Computed values

Formula  System  Theory  Remark  Result
atomic Br adsorbed on bare cubic TaN(100), distorted  coverage 0.65 per nm²  r²SCAN+rVV10  this method missed its lab check; the thin slab distorts; the surface is metastable, as it has a lower form  adsorption energy, negative when adsorption is favourable -4.09 eV; adsorption energy using one-half the total energy of free Br2 as the zero -2.92 eV
gas-phase dissociative ionization e⁻ + Si(vinyl)4 → Si(vinyl)3 + C2H3⁺ + 2 e⁻  -  B2GP-PLYP-D3(BJ)//ωB97X-D3(BJ)  not checked against measurements  thermodynamic threshold (T = 0 K) 12.69 eV
amorphous SiO2 surface with an OH density of 4.1 nm⁻²  reaction O-H* + MoO2Cl2 → O-MoO2Cl* + HCl at a full inhibitor layer of acetylacetone (enol) (bound by Hacac → C5H7O2* + H*; 0.7 per nm²), 1.45 nm² cell, gas at 10 Pa  transition-state theory on HSE06-D3(BJ)//r²SCAN+rVV10  not checked against measurements; one patch of a glass that a learned potential made; the slab has a lower form; with estimated vibrations  Arrhenius Ea of the reaction from the adsorbed state at 400 °C 0.77 eV; log10 of the surface reaction rate constant relative to the adsorbed state, k in s⁻¹, T = 400 °C 6.6; base-10 logarithm of the reverse rate coefficient in s⁻¹ at 400 °C 8.9; Ea,des of the gaseous product at 400 °C (Arrhenius) 0.41 eV; 400 °C desorption rate constant of the gaseous product, as log10(k/s⁻¹) 12.0; log10 of the reactive uptake coefficient at 400 °C -2.9
the gas-phase dissociative ionization e⁻ + HfCl3(NH2) → HfCl2(NH2)⁺ + Cl + 2 e⁻  -  B2GP-PLYP-D3(BJ)//ωB97X-D3(BJ)  not checked against measurements  thermodynamic threshold (T = 0 K) 12.38 eV
AlHMe2 adsorbed on hydroxylated α-Al2O3(0001), with 15.3 bridging OH per nm²  coverage 0.73 per nm², intact  ωB97M-V//r²SCAN+rVV10  not checked against measurements; counts from the monomer, though the vapour can be largely dimers  adsorption energy, negative when adsorption is favourable -1.84 eV
the reaction Ni(acac)* → Ni(CH3C(O)CHC(CH2)O)* + H* on Ni/Si-terminated NiSi(111)  acac: acetylacetonate  harmonic transition-state theory on RPBE//rev-vdW-DF2  the barrier may be far too high, as the path may not begin at the reactant's lowest pose  log10(k1/s⁻¹), forward step, T = 200 °C 0.6; log10(k1/s⁻¹), forward step, T = 300 °C 2.7; log10(k1/s⁻¹), forward step, T = 400 °C 4.2; log10(k_rev/s⁻¹) at 300 °C, per site at unit coverages 0.8
surface reaction CH2C_ads → CHC_ads + H_ads on single-crystal Mo(321)  -  r²SCAN+rVV10//rev-vdW-DF2  the same calculation in rev-vdW-DF2 missed its lab check  ETS − EIS, with the adsorbed reactant as initial state 0.48 eV
bare Cu(111) versus amorphous Al2O3 with 7.2 OH per nm²  initial uptake of tetrakis(dimethylamido)zirconium with no inhibitor, precursor at 10 Pa  transition-state theory on rev-vdW-DF2//r²SCAN+rVV10 (no better than guessing on published processes)  this method missed its lab check on sticking probabilities; first steps on ideal surfaces, not a film's selectivity; one patch of a glass that a learned potential made; the slab has a lower form; this approach missed its lab check on selectivity; uptake on Cu(111) may be too high  log10 uptake rate on Cu(111) minus log10 uptake rate on Al2O3 at 150 °C -0.1; log10 uptake rate on Cu(111) minus log10 uptake rate on Al2O3 at 250 °C -1.1; log10 uptake rate on Cu(111) minus log10 uptake rate on Al2O3 at 350 °C -2.2
TiN(111)/amorphous HfO2/TiN(111) with an excess of 5.2 O atoms nm⁻²  N atom (bonded to 6 Ti at 2.12 to 2.16 Å; 3.6 Å into the electrode from the electrode's outer plane) in a stack  r²SCAN ΔSCF  atoms' shifts narrowly missed their lab check; one small model of the interface; the stack has a lower, rebuilt form  BE(N 1s) from the Fermi level after calibration against a single measured line 397.06 eV; N 1s chemical shift from the mean binding energy in the electrode interior 0.00 eV
short-circuited Ir(001)/BaTiO3(001)/Ir(001) capacitor with a tetragonal P4mm film  16 cation planes thick, ending in TiO2 below and BaO above, fcc Ir strained to fit the film, abrupt single-domain model, at the bottom electrode  LDA on r²SCAN+rVV10 geometries  the same calculation in r2SCAN+rVV10 missed its lab check; a band edge may be pinned at the Fermi level; carriers spilled into the film in r2SCAN+rVV10, so barriers and fields reflect a pinned band edge, not the interface; includes any change in the interface's bonding  n-type Schottky barrier for P away from the electrode relative to P toward it 0.52 eV
Cp adsorbed on Co(0001)  -  rev-vdW-DF2  -  smallest bond length between C of the adsorbate and Co of the surface 2.02 Å; maximum C–C bond distance in the adsorbate 1.47 Å
the gas-phase ligand exchange Ir(EtCp)(chd) + Al(CH3)3 → Ir(CH3)(chd) + Al(EtCp)(CH3)2  chd: 1,3-cyclohexadiene  ωB97X-D3(BJ)  -  new Ir–C bond length in the first product 2.05 Å; Mayer bond order between the newly bonded Ir and C atoms in the first product 0.97; Hirshfeld charge of Ir in the first product 0.17 e; Al-C bond length in the second product (bond formed by the reaction) 2.25 Å; Al-C Mayer BO (bond formed, product 2) 1.87; net charge on Al in the second product from Hirshfeld population analysis 0.48 e